Simulation summary

## InGaZnO4 (amorphous), O atom (bonded to 2 In and 1 Zn; 3.20 Å from the defect) at an O vacancy holding one H (charge -1; as H on metal; the missing O was bonded to 1 In, 1 Ga and 1 Zn; nearest metals In at 1.8 Å, Zn at 1.9 Å, Ga at 2.1 Å, In at 2.7 Å and In at 3.5 Å)
LAK on r2SCAN geometries results
remark: such values missed their lab check; a learned potential made the glass; it may ionize in a larger cell; metals trap two of the electrons, and in HSE06 such forms are almost never as stable as charge +1
¹⁷O C_Q: 4.59 MHz

## gaseous AlH(NMe2)2, name: bis(dimethylamido)hydridoaluminium
ωB97X-D3(BJ) results
E_ZPE: 4.705 eV

## copper (Fm-3m, cubic), Mg-F complex formed by replacing two Cu atoms with one Mg and one F, 108-site supercell, 1.90 Å apart, on lattice sites 2.53 Å apart, sharing 4 host neighbours
r2SCAN results
d_min(F-Cu): 2.40 Å
offset Δr(F) from the lattice site: 0.58 Å

## alpha-quartz SiO2(0001) bearing 9.7 geminal silanol groups per square nanometer, N atom (in C8H25N4Zr; bonded to 2 C and Zr; one of 3 alike) of reacted Zr(NMe2)4 (turned into C8H25N4Zr (with H from the slab, on O)), coverage 0.70 per nm²
r2SCAN+rVV10 results
remark: other products may be lower
d_N-C: 1.45 Å
d_N-Zr: 2.07 Å
Δz above the uppermost heavy atom of the adsorbate-free surface: 2.9 Å

## aqueous [Al(SO4)(OH)(H2O)4], octahedral, singlet, ligand bound by 1 sulfuryl O; ligand, in any protonation state: sulfate
ωB97M-V/SMD//B3LYP-D4 with no outer waters results
highest occupied MO energy: -10.161 eV
E(LUMO) (may correspond to a diffuse state): 0.472 eV
gas-to-solution transfer energy (continuum solvent model): -257.0 kJ/mol
dipole moment: 17.21 D

## gaseous GeHI2, name: diiodogermyl radical
r2SCAN-D4//ωB97X-D3(BJ) results
remark: not checked against measurements; probably a little low, as the bonds to iodine come out too short
electron affinity at the fixed neutral geometry: 2.24 eV
anion VDE: 3.39 eV

## reaction Mo(CH2CHCH2)Cp(CO)* → MoCp(CO)* + CH2CHCH2* on Mo(111)
optB88-vdW//rev-vdW-DF2 results
remark: this method puts whole depositions too far uphill
ΔrE for separately adsorbed species: -0.31 eV

## Si–O bond cleavage in the silicon cluster model SiH(SiH3)2-OH by H3PO4 in aqueous solution, 3 further explicit waters, etchant at 1 mol/L, direct path with no adduct
r2SCAN-D4/SMD//B3LYP-D4 results
remark: this method missed its lab check
free energy of activation ΔG_act (25 °C, max. rise from reactants or any prior minimum): 57.2 kJ/mol
log10 of the Eyring rate constant per bond (s⁻¹) at 25 °C and 1 M etchant: 2.8

## aqueous-phase ligand exchange between [SbF2(OH)(H2O)2] and HF yielding [SbF3(H2O)2] + H2O
ωB97M-V/SMD//B3LYP-D4 with 12 explicit outer waters plus a DLPNO-CCSD(T) correction found without them results
remark: not checked against measurements, and ωB97M-V/SMD's mean absolute error on binding constants is 1.8 log units; a structure keeps a stray imaginary mode
log K at 25 °C: 2.9

## Pbca-HfO2 (antipolar orthorhombic polymorph), clamped to the polar phase's (111) plane at -3% biaxial strain, in its own lowest orientation
HSE06 on r2SCAN+rVV10 geometries results
remark: not checked against measurements
calculated band gap: 6.07 eV

## the gas-phase dissociative electron attachment e⁻ + acnac → CH3C(O)CHC(CH3)N + CH3⁻, parent molecule: the neutral radical of the 4-methylamino-3-penten-2-onato ligand
PBE0-D3(BJ)//ωB97X-D3(BJ) results
remark: not checked against measurements
0 K thermochemical threshold energy: 3.10 eV

## the gas-phase silylation TaCl5 + SiH4 → Ta(SiH3)Cl4 + HCl
r2SCAN-D4//ωB97X-D3(BJ) results
remark: not checked against measurements
singlet TS enthalpy relative to isolated reactants (T = 298 K): 136.6 kJ/mol